Calculated properties

Formula; Symmetry; System; Method; Remark; Result
ordered AlSb0.125As0.875; F-43m; Ta substituting for Al (Ta_Al), ordered alloy, 16e site, CN = 4 (As), mean bond 2.48 Å; DD-RSH-CAM; "spin-orbit coupling matters here, and is left out; less sure for a partly filled d or f shell; a charge may not be stable"; "double donor level (2+/1+) above E_v 0.18 eV; double donor level (2+/1+) below E_c 1.61 eV"
wurtzite AlN; P63mc; Sc on Al's site next to Sc on Al's site, in its lowest form at each charge; DFT-HSE06; "its two charges lie on unlike sites or axes; not checked against measurements"; "acceptor level (0/1-) above E_v 5.21 eV; dε(0/-1)/dP, referenced to the VBM 16 meV/GPa; pressure coefficient of the energy separation from the (0/-1) level up to the CBM 27 meV/GPa"
Sb-for-Bi substitution in a freestanding monolayer of BiOCl; -; -; r²SCAN+rVV10; "one charge is never the lowest in HSE06 (negative U); such values missed their lab check"; "double donor level (2+/1+) above E_v 0.84 eV; double donor level (2+/1+) below E_c 2.36 eV; ε(+2/+1) vs. vacuum -6.88 eV; donor level (1+/0) above E_v 0.39 eV; donor level (1+/0) below E_c 2.80 eV; ε(+1/0) vs. vacuum -7.32 eV"
ordered AlSb0.5As0.5; P-4m2; Sn substituting for Al (Sn_Al), atomically ordered alloy; DD-RSH-CAM + a hydrogenic model with r²SCAN's band mass; "spin-orbit coupling matters here, and is left out; this method missed its lab check"; "donor level (1+/0) above E_v 1.40 eV; donor level (1+/0) below E_c 0.02 eV"
zinc-blende silicon carbide; -; N interstitial (N_i), total magnetic moment 0 μB for q = +1 and 1 μB for q = 0; DFT-r2SCAN; "the spin is unsure; a lower electronic state was found; this method missed its lab check"; "donor level (1+/0) above E_v 0.71 eV; donor level (1+/0) below E_c 1.01 eV"
Bi3 Sb1 Te6; R-3m; N substituting for Te (N_Te), at the 6c lattice site of an ordered alloy, surrounded by 3 bismuth atoms averaging 3.07 Å from the site; r²SCAN+rVV10 with HSE06 band edges + a hydrogenic model with r²SCAN's band mass; "a lower state may be missing; spin-orbit coupling matters here, and is left out; this method missed its lab check"; "acceptor level (0/1-) above E_v 0.00 eV; acceptor level (0/1-) below E_c 0.70 eV"
β-gallia; -; Sn–Li defect pair (Sn_Ga–Li_Ga), minimum-energy configuration at every charge state; HSEsol; not checked against measurements; "acceptor level (0/1-) above E_v 1.11 eV; dε(0/-1)/dP, referenced to the VBM -1 meV/GPa; pressure coefficient of the energy separation from the (0/-1) level up to the CBM 45 meV/GPa"
3R-MoS2; R3m; Rh on Mo's site; DFT-HSE06; "less sure for a partly filled d or f shell; a charge may not be stable"; "double acceptor level (1-/2-) above E_v 1.15 eV; double acceptor level (1-/2-) below E_c 0.14 eV"
ordered Mg0.5Zn0.5O; Pmc21; Mn substituting for Zn (Mn_Zn), atomically ordered alloy; DD-RSH-CAM; "less sure for a partly filled d or f shell; the host's gap may be too wide; this method missed its lab check"; "double donor level (2+/1+) above E_v 0.74 eV; double donor level (2+/1+) below E_c 5.00 eV; donor level (1+/0) above E_v 2.36 eV; donor level (1+/0) below E_c 3.37 eV"
ordered ZnSe0.25S0.75; P-43m; Hf substituting for Zn (Hf_Zn), atomically ordered alloy; DD-RSH-CAM; "spin-orbit coupling matters here, and is left out; less sure for a partly filled d or f shell"; "double donor level (2+/1+) above E_v 2.38 eV; double donor level (2+/1+) below E_c 1.32 eV; donor level (1+/0) above E_v 3.13 eV; donor level (1+/0) below E_c 0.58 eV; acceptor level (0/1-) above E_v 3.50 eV; acceptor level (0/1-) below E_c 0.21 eV"
molybdenum interstitial in amorphous Na2Si2O5; -; mean over the most stable site of each cell; DD-PBE0 on r²SCAN geometries; "not checked against measurements; a learned potential made the glass; this method may prefer other sites"; donor level (1+/0) above E_v 5.74 eV
O_i in amorphous InGaZnO4 generated with a cooling rate of 270 K/ps; -; site where the defect resides as a peroxide in charge state 0, first O coordinated by In (2.15 Å), In (2.21 Å), Zn (2.36 Å), second O by Zn (1.99 Å), Zn (2.12 Å); DFT-HSE06; "a learned potential made the glass; not checked against measurements, and a related check on crystals missed; one site in one model"; transition level (0/2-) above E_v 1.63 eV
beta-silicon nitride; -; Hf–C defect pair (Hf_Si–C_Si), net spin moment: 1 μB for charge +1, 0 μB for charge 0, metastable defect configuration for charge 0; DFT-r2SCAN; this method missed its lab check; "donor level (1+/0) above E_v 0.49 eV; donor level (1+/0) below E_c 4.50 eV"
alpha-quartz silicon dioxide; -; Li–Al defect pair (Li_i–Al_Si), minimum-energy configuration at every charge state; DFT-HSE06; not checked against measurements; "donor level (1+/0) above E_v 0.28 eV; dε(+1/0)/dP, referenced to the VBM 9 meV/GPa; pressure coefficient of the energy separation from the (+1/0) level up to the CBM 96 meV/GPa"
ordered In0.5Al0.5P; P-4m2; Ta interstitial (Ta_i); DD-RSH-CAM; "a lower state may be missing; spin-orbit coupling matters here, and is left out; less sure for a partly filled d or f shell; a charge may not be stable; an unsure finite-size correction; this method missed its lab check"; "transition level (5+/4+) above E_v 0.02 eV; transition level (5+/4+) below E_c 2.36 eV"
monoclinic zirconium oxide; -; Mg substituting for Zr (Mg_Zr), total magnetic moment 0 μB for q = 0 and 1 μB for q = -1; DFT-HSE06; one charge is never the lowest (negative U); "acceptor level (0/1-) above E_v 1.74 eV; acceptor level (0/1-) below E_c 3.55 eV"
diamond cubic silicon; -; Zn–Sb defect pair (Zn_Si–Sb_Si), total magnetic moment 1 μB for q = 0 and 0 μB for q = -1; DD-r²SCAN; -; "acceptor level (0/1-) above E_v 0.30 eV; acceptor level (0/1-) below E_c 0.85 eV"
hafnon (hafnium orthosilicate); -; Fe substituting for Hf (Fe_Hf), net spin moment: 7 μB for charge +1, 6 μB for charge 0, metastable defect configuration for charge 0; DFT-HSE06; -; "donor level (1+/0) above E_v 0.47 eV; donor level (1+/0) below E_c 6.77 eV"
dysprosium(III) oxide; Ia-3; Bi substituting for Dy (Bi_Dy), lattice site of multiplicity 8 and Wyckoff letter a, bonded to 6 O, bond lengths averaging 2.28 Å; G0W0@r²SCAN + r²SCAN relaxation energies; "spin-orbit coupling matters here, and is left out; the host's gap may be too narrow; not converged with the cell's size; not checked against measurements; 4f levels left out"; "transition level (2+/0) above E_v 1.77 eV; transition level (0/2-) above E_v 4.88 eV"
diamond (carbon); -; substitutional Pt (Pt_C), total magnetic moment 0 μB for q = +2 and 1 μB for q = +1; HISS; this method missed its lab check; "double donor level (2+/1+) above E_v 1.38 eV; double donor level (2+/1+) below E_c 4.64 eV"
alpha-Al2O3; R-3c; F on O's site next to Hf on Al's site, in its lowest form at each charge; DFT-r2SCAN; "its two charges lie on unlike sites or axes; not checked against measurements"; "acceptor level (0/1-) above E_v 5.80 eV; dε(0/-1)/dP, referenced to the VBM -18 meV/GPa; pressure coefficient of the energy separation from the (0/-1) level up to the CBM 68 meV/GPa"
cubic boron arsenide; F-43m; Pt substituting for B (Pt_B); DFT-HSE06; "spin-orbit coupling matters here, and is left out; less sure for a partly filled d or f shell"; "donor level (1+/0) above E_v 0.56 eV; donor level (1+/0) below E_c 1.27 eV; acceptor level (0/1-) above E_v 1.20 eV; acceptor level (0/1-) below E_c 0.63 eV"
wurtzite gallium(III) nitride; P63mc; Zn–Li defect pair (Zn_Ga–Li_Ga), total magnetic moment 2 μB for q = -1 and 1 μB for q = -2; DD-r²SCAN; the pair isn't bound at some charges; "double acceptor level (1-/2-) above E_v 1.31 eV; double acceptor level (1-/2-) below E_c 2.38 eV"
ordered Hf0.5Zr0.5O2; Pc; La–C defect pair (La_Zr–C_O), ordered alloy, lowest-energy configuration for each charge state; DD-r²SCAN; "its two charges lie on unlike sites or axes; not checked against measurements"; "donor level (1+/0) above E_v 3.37 eV; dε(+1/0)/dP, referenced to the VBM -3 meV/GPa; pressure coefficient of the energy separation from the (+1/0) level up to the CBM 16 meV/GPa"
two O atoms substituting for neighbouring Te atoms in the same atomic plane of free-standing monolayer 2H-MoTe2; -; -; dielectric-dependent range-separated hybrid r²SCAN; "a charge is only barely stable; such values missed their lab check"; "donor level (1+/0) above E_v 0.05 eV; donor level (1+/0) below E_c 1.85 eV; ε(+1/0) vs. vacuum -5.35 eV"
argutite (germanium oxide); -; Cd substituting for Ge (Cd_Ge), total magnetic moment 2 μB for q = 0 and 1 μB for q = -1; HISS; this method missed its lab check; "acceptor level (0/1-) above E_v 1.07 eV; acceptor level (0/1-) below E_c 3.97 eV"
wurtzite InN; P63mc; Mn on In's site; DD-RSH-CAM; "an unsure finite-size correction; a less sure level; less sure for a partly filled d or f shell; a charge may not be stable; this method missed its lab check"; "double donor level (2+/1+) above E_v 0.14 eV; double donor level (2+/1+) below E_c 0.54 eV"
tetragonal barium titanium oxide; P4mm; Ir substituting for Ba (Ir_Ba); DFT-HSE06; "the perfect host is probably unstable at 0 K; spin-orbit coupling matters here, and is left out; less sure for a partly filled d or f shell; an unsure finite-size correction; the host's gap is unsure"; "transition level (5+/4+) above E_v 0.43 eV; transition level (5+/4+) below E_c 2.92 eV"
zirconium orthosilicate; I41/amd; N–La defect pair (N_O–La_Zr), minimum-energy configuration at every charge state; DD-r²SCAN; "the pair may not be bound; not checked against measurements"; "double acceptor level (1-/2-) above E_v 3.76 eV; dε(-1/-2)/dP, referenced to the VBM 10 meV/GPa; pressure coefficient of the energy separation from the (-1/-2) level up to the CBM 17 meV/GPa"
HfO2; Pca21; N on O's site, on the O site with 4 Hf neighbours at a mean 2.18 Å, net spin 0 μB at charge +5 and 1 μB at charge +4, in a metastable form at charge +4; DFT-r2SCAN; "it has rearranged away from the named sites; one charge is never the lowest (negative U); an unsure charge correction; a lower structure may be missing; this method missed its lab check"; "transition level (5+/4+) above E_v 0.05 eV; transition level (5+/4+) below E_c 4.89 eV"
zinc-blende CdTe; F-43m; interstitial Na; HSE06 + a hydrogenic model with r²SCAN's band mass; "a lower state may be missing; spin-orbit coupling matters here, and is left out; this method missed its lab check"; "donor level (1+/0) above E_v 1.56 eV; donor level (1+/0) below E_c 0.01 eV"
cassiterite (stannic oxide); -; vacancy on the Sn sublattice (V_Sn), net spin moment: 0 μB for charge 0, 1 μB for charge -1, metastable defect configuration for charge 0; HISS; "the same atoms are lower as another defect; this method missed its lab check"; "acceptor level (0/1-) above E_v 1.84 eV; acceptor level (0/1-) below E_c 2.21 eV"